Within PET-MAD-S 1.6 (machine-learned potential), orthorhombic ordered Ta0.5Nb0.5P in Imm2, No. 44 is found to have an energy of formation of -1.06 eV per atom. Within PBEsol, trigonal CaMn2PAs in P3m1, No. 156 is found to have an energy of formation of -0.61 eV per atom. HfMoN2 in P-6m2 was studied in LDA (remark: doubtful: it includes the strain energy of another functional's geometry), where its energy of formation equals -1.25 eV per atom. Within PBE, tetragonal NbO2 in I41/amd, No. 141 is found to have an energy of formation of -2.55 eV per atom. In experiments on NbO2 (I41/a), the formation enthalpy is -790 kJ/mol. rhombohedral AuAgO8Cl2 in R3m, No. 160 was studied in PBE+D3(BJ) (remark: doubtful), where its energy of formation equals 0.25 eV per atom. Within SevenNet-0 (machine-learned potential), RuIrPtNi in Pmmm is found to have an energy of formation of 0.06 eV per atom. Within LDA, monoclinic AlB3Sb4 in C2/m, No. 12 (remark: doubtful: it includes the strain energy of another functional's geometry) is found to have an energy of formation of 0.40 eV per atom. ScGa3O6 in Cm was studied in rSCAN (remark: doubtful: it includes the strain energy of another functional's geometry), where its energy of formation equals -2.56 eV per atom.